Simulation summary

r2SCAN gives an O atom (bonded to 2 Ga and 1 Zn; 3.16 Å from the defect) at interstitial H (charge -1; as H on metal; nearest metals Zn at 1.7 Å, Zn at 1.8 Å, In at 3.1 Å, In at 3.4 Å and Zn at 3.7 Å) in amorphous InGaZnO4 of low density (5.24 g/cm³) (remark: not checked against measurements; a learned potential made the glass; the structure isn't a minimum in HSE06; usually not the lowest form at this charge; includes a lasting rearrangement of the glass; without the cell's charged background, about 0.2 eV higher per unit of positive charge; with the core hole its sign may differ) an initial-state O 1s binding-energy shift (relative to its element's mean in the defect-free film) of -0.07 eV and an initial-state O 1s binding-energy shift (relative to the same atom without the defect) of -0.24 eV.
r2SCAN gives an O atom (bonded to 4 In; 3.06 Å from the defect) at interstitial H (charge -1; as H on metal; nearest metals In at 1.8 Å, In at 1.8 Å, In at 3.2 Å, In at 3.3 Å and In at 3.5 Å) in a-InGaZnO (In:Ga:Zn = 10:1:1) (remark: not checked against measurements; a learned potential made the glass; usually not the lowest form at this charge; includes a lasting rearrangement of the glass; without the cell's charged background, about 0.2 eV higher per unit of positive charge; with the core hole its sign may differ) an initial-state O 1s binding-energy shift (relative to its element's mean in the defect-free film) of 0.03 eV and an initial-state O 1s binding-energy shift (relative to the same atom without the defect) of -0.03 eV.